Formula	Case	Functional	Remark	Infrared intensity gained (per cell, as that of one line of the same height) [km/mol]
α-cristobalite SiO2(101) surface with 4.9 single silanol groups per nm²	gain peak (mostly the O-H stretch of weakly hydrogen-bonded OH bonded to Si; the lower in wavenumber of 2 such) in the infrared difference spectrum (after less before, reacting groups only, field normal to the surface, 20 cm-1 line width) of the step O-SiMe3* + [AlMe2(OiPr)]2 → O-Al2Me3(OiPr)2* + SiMe4 (earlier: SiMe3(NMe2) binds at O-H and loses NMe2 as HNMe2), simulation cell of 1.6 nm²	r2SCAN+rVV10	not checked against measurements; the product may have lower forms	73